First-principles data

formula & space group & system & functional & remark & result & experiment \\
\hline
ordered Sr₀.₇₅Ca₀.₂₅Br₂ & I4/mmm, #139 & +3% uniaxial strain parallel to [001] & r²SCAN & without LO-TO splitting & highest optical phonon frequency at Γ 152 cm-1 & - \\
ordered Hg₀.₅Zn₀.₅C₂N₂S₂ & I-4, #82 & - & optB88-vdW & doubtful: it relaxed to a cell whose proportions differ from the given one's by over 8% & ΔE_f 0.00 eV/atom & - \\
Mn₃V₆Ti₂Hf & Immm, #71 & (001) biaxial strain, ε = -1.2% & PBEsol & - & D(E) averaged from about 0.4 eV below to about 0.4 eV above E_F 1.031 states/eV per atom; E_strain 4.190 meV atom⁻¹; mean in-plane stress σ_∥ (positive = tensile) -4.217 GPa & - \\
CdCaSrAsP & Cmc2₁, #36 & - & PBEsol & - & volume 24.8 Å^3/atom & - \\
Nb6CN5 & P-6m2 & - & PBEsol+DMFT & - & largest lasting magnetic moment of any d shell in the paramagnetic regime 0.100 μB; highest instantaneous on-site magnetic moment of the d electrons 1.624 μB; quasiparticle mass enhancement 1.079 & - \\
gallium sesquioxide & P6₃/mmc, #194 & - & r2SCAN0 & - & theoretical electronic band gap 5.10 eV & Ga2O3 (phase not stated): band gap 4.8 eV (native surface oxide on Ga) \\
B₄P₂AsSb & P3m1, #156 & - & PET-OMat-S (machine-learned potential) & - & elastic tensor component C44 98.89 GPa; Poisson's ratio ν_H in the Hill approximation 0.162; Vickers hardness (empirical model) 17.18 GPa; longitudinal acoustic velocity (polycrystalline average) 7.920 km s⁻¹; transverse wave speed c_T in a polycrystalline solid 5.032 km s⁻¹; θ_D from elastic constants 684.4 K & - \\
CrNi4 & I4/m & - & r²SCAN & - & lowest zone-centre optic mode frequency (negative when imaginary) 209.8 cm-1 & - \\